RbSe₂IO₈ in C2/m, No. 12 was studied in r2SCAN, where its electron density of states mass equals 2.6 m_e, its effective density of conduction states at 300 K equals 1.1e+20 per cm³, its distance to the next conduction band equals 1.20 eV, its hole mass equals 6.3 m_e, its hole density of states mass equals 13 m_e and its effective density of valence states at 300 K equals 1.1e+21 per cm³.
Within r2SCAN, BaAl₂O₄ in P2₁2₁2₁, No. 19 is found to have an electron density of states mass of 0.46 m_e, an effective density of conduction states at 300 K of 7.9e+18 per cm³, a distance to the next conduction band of 1.12 eV, a hole mass of 4.8 m_e, a hole density of states mass of 7.6 m_e and an effective density of valence states at 300 K of 5.3e+20 per cm³.
C11H12N4 in C2/c was studied in r²SCAN+rVV10, where its electron density of states mass equals 11 m_e, its effective density of conduction states at 300 K equals 9.5e+20 per cm³, its distance to the next conduction band equals 0.00 eV, its hole mass equals 4.9 m_e, its hole density of states mass equals 4.7 m_e and its effective density of valence states at 300 K equals 2.6e+20 per cm³.
FeScTeO₆ in P4₂nm, No. 102 was studied in r²SCAN+U, where its electron density of states mass equals 8.1 m_e, its effective density of conduction states at 300 K equals 5.8e+20 per cm³, its distance to the next conduction band of its spin equals 0.05 eV, its hole mass equals 2.0 m_e, its hole density of states mass equals 1.9 m_e and its effective density of valence states at 300 K equals 6.6e+19 per cm³.
BaCo(PO₄)F in P2₁2₁2₁, No. 19 was studied in r²SCAN+U, where its electron density of states mass equals 35 m_e, its effective density of conduction states at 300 K equals 5.2e+21 per cm³, its distance to the next conduction band of its spin equals 0.00 eV, its hole density of states mass equals 21 m_e, its effective density of valence states at 300 K equals 2.4e+21 per cm³ and its distance to the next valence band of its spin equals 0.00 eV.
RbTl₂LaCl₆ in R3, No. 146 was studied in r²SCAN+rVV10, where its electron density of states mass equals 23 m_e, its effective density of conduction states at 300 K equals 2.7e+21 per cm³, its distance to the next conduction band equals 0.07 eV, its hole mass equals 4.2 m_e, its hole density of states mass equals 4.2 m_e and its effective density of valence states at 300 K equals 2.1e+20 per cm³.
TlAg₂RuCl₆ in R3̄, No. 148 was studied in r²SCAN+rVV10, where its electron density of states mass equals 5.5 m_e, its effective density of conduction states at 300 K equals 3.2e+20 per cm³, its distance to the next conduction band of its spin equals 1.34 eV, its hole mass equals 3.4 m_e, its hole density of states mass equals 3.9 m_e and its effective density of valence states at 300 K equals 1.9e+20 per cm³.
Within r2SCAN, YScSi₂O₇ in C2, No. 5 is found to have an electron density of states mass of 2.1 m_e, an effective density of conduction states at 300 K of 7.4e+19 per cm³, a distance to the next conduction band of 0.36 eV, a hole mass of 2.8 m_e, a hole density of states mass of 4.1 m_e and an effective density of valence states at 300 K of 2.1e+20 per cm³.